At the r2SCAN+rVV10 level, the reaction SiH2Cl* → SiH2* + Cl* (decomposition of an adsorbed fragment; the group's Cl moves to a surface Ge atom that is three or more bonds from its site, and its Si atom bonds to a surface Ge atom that is two bonds from its site) at the two atoms of one dimer (Ge-SiH2Cl and Ge-Cl) on otherwise clean 2×1-reconstructed Ge(001) under an in-plane strain of −3.0% (2.41 nm² surface cell) (remark: this method missed its lab check on barriers; a higher saddle may lie on the way; a state with two lone dangling bonds may have a lower, spin-polarized form; other bonds change too; the reference surface relaxed to a lower form) shows an activation barrier of 1.20 eV and a reverse barrier of 0.70 eV.
At the ωB97M-V//r2SCAN+rVV10 level, the etch step (*O)SiF3 + HF(g) → *OH + SiF4(g) (HF breaking the last Si-O back bond; once the site has reacted with 2 HF) on amorphous SiO₂ with an OH coverage of 4.1 nm⁻² (initial bond lengths at one Si site: Si–F 1.56, 1.57, 1.57 Å, Si–O 1.60 Å, cell area 1.45 nm²) (remark: r2SCAN+rVV10 missed its lab check on barriers; a lower path may exist; one patch of a glass that a learned potential made; one site of one small amorphous model; the surface is metastable, as it has a lower form) shows an activation barrier (from the adsorbed state) of 1.42 eV.
At the HSE06-D3(BJ)//r2SCAN+rVV10 level, the reaction N2H4(g) + C2H5* → N2H3* + C2H6(g) (exchange with a surface group; the molecule's H atom bonds to the surface group's C atom, and the rest of the molecule stays on the surface) at a surface Al atom on AlN(0001) with H covering the rest of the surface (H on three top atoms in four, a neighbouring Al bears H, 1.00 nm² cell) (remark: not checked against measurements; the surface rearranged as it relaxed) shows an activation barrier (from the adsorbed state) of 1.63 eV, a transition-state energy (relative to the separated reactants) of -0.94 eV and a reverse barrier (from the adsorbed products) of 2.13 eV.
According to RPBE//r2SCAN+rVV10, the etch step (*N)SiF3 + HF(g) + H2O(g) → *NH + H2O(g) + SiF4(g) (HF breaking the last Si-N back bond, with H2O as the proton's relay; once the site has reacted with 2 HF; the site also has a dative bond to *NH2) on Si₃N₄ (amorphous, surface NH₂: 4.3 nm⁻², surface NH: 4.3 nm⁻²) (1.16 nm² surface cell, reaction at Si breaking its 1.72 Å bond, initial-state bond distances 1.61, 1.61, 1.63 Å (F) and 1.72, 2.15 Å (N)) (remark: r2SCAN+rVV10 missed its lab check on barriers; a higher saddle may lie on the way; its edge-sharing tetrahedra may be unusually reactive; one patch of a glass that a learned potential made; one site of one small amorphous model; the surface is metastable, as it has a lower form) has an activation barrier (from the adsorbed state) of 1.83 eV.
At the HSE06-D3(BJ)//r2SCAN+rVV10 level, the reaction N-H* + ZrCl4 → N-ZrCl3* + HCl (first ligand exchange) on Si(100)-(2×1) fully terminated by H–Si–Si–NH₂ dimers, all oriented the same way along the row (1.18 nm² supercell) (remark: r2SCAN+rVV10 missed its lab check on barriers; a higher saddle may lie on the way) shows an activation barrier (largest rise from a minimum to a saddle) of 1.12 eV.
At the RPBE//r2SCAN+rVV10 level, the reaction O-Hf(C5H5)(NMe2)2* + H2O → O-Hf(C5H5)(NMe2)(OH)* + HNMe2 (co-reactant's ligand exchange; following O-H* + HfCp(NMe2)3 → O-Hf(C5H5)(NMe2)2* + HNMe2; the grafted Hf is bonded to one O and one OH of the surface) on amorphous HfO2 with 6.7 OH per nm² (1.19 nm² cell) (remark: r2SCAN+rVV10 missed its lab check on barriers; a higher saddle may lie on the way; one patch of a glass that a learned potential made; the barrier may be largely the molecule's release from another site) shows an activation barrier (from the adsorbed state) of 0.42 eV, a transition-state energy (relative to the separated reactants) of 0.15 eV and a reverse barrier (from the adsorbed products) of 1.47 eV.
According to RPBE//r2SCAN+rVV10, the reaction BCl3 → BCl2* + Cl* (dissociative adsorption) on bare wurtzite ZnO(10-10) (1.34 nm² supercell) (remark: r2SCAN+rVV10 missed its lab check on barriers) has an activation barrier (from the adsorbed state) of 0.02 eV, a transition-state energy (relative to the separated reactants) of -1.21 eV and a reverse barrier of 0.53 eV.
According to HSE06-D3(BJ)//r2SCAN+rVV10, the etch step PF3(g) → F (on 1 Ga) + PF2 (on 1 Ga and 1 N), with the surface's Ga-N formed, and Ga-N parted (PF3 breaking its P-F bond) on clean GaN(101̄0) surface (0.99 nm² surface cell) (remark: not checked against measurements; the path starts from an adduct; the saddle covers only a later part of the step) has an activation barrier (from the adsorbed state) of 0.05 eV, a transition-state energy (relative to the separated reactants) of -0.69 eV and an overall barrier (largest rise from any state to a later one) of 0.05 eV.
According to r2SCAN+rVV10, the reaction Ti(NMe2)3* → Ti(NMe2)2* + NMe2* (further dissociation; following Ti(NMe2)4 → Ti(NMe2)3* + NMe2*; the grafted Ti is bonded to three Ta of the surface) on bare Ta(110) facet (1.23 nm² surface cell) (remark: not checked against measurements; a structure isn't fully relaxed; the starting surface has a lower form) has an activation barrier of 0.67 eV and a reverse barrier of 0.06 eV.
At the RPBE//r2SCAN+rVV10 level, the ligand transfer F* + Zn(C2H5)2 → C2H5* + ZnF(C2H5), which hands C2H5 to a top Al atom (originally bonded to 3 O and 3 F) on fluorinated α-Al₂O₃(0001), θ(F) = 15.3 nm⁻² (1.37 nm² surface cell) (remark: r2SCAN+rVV10 missed its lab check on barriers) shows an activation barrier (from the adsorbed state) of 1.88 eV, a transition-state energy (relative to the separated reactants) of 2.14 eV, a reverse barrier (from the adsorbed products) of 0.58 eV and an overall barrier (largest rise from any state to a later one, desorption included) of 2.20 eV.